Simulation summary

N12 predicts that the Br_Te defect (next to 2 Cu and 2 Zr) in Cu2Te3Zr (space group #12) (1 in 12) has a density of states within about 0.4 eV of the Fermi level of 0.271 states/eV per atom.
SCAN+rVV10 predicts that CuNiSi2Zr (space group #119) has a density of states within about 0.2 eV of the Fermi level of 0.260 states/eV per atom.
PBEsol gives Zr2V3Ir (space group P63/mmc) a density of states within about 0.4 eV of the Fermi level of 1.057 states/eV per atom.
PBEsol+SOC gives Ni substituting for Al (6-fold site) in Al2SiO5 (space group Pnnm) (1 in 8) a net spin moment of the cell of 0.999 μB, a largest spin moment on one atom of 0.767 μB and a largest orbital moment on one atom, in size of 0.107 μB.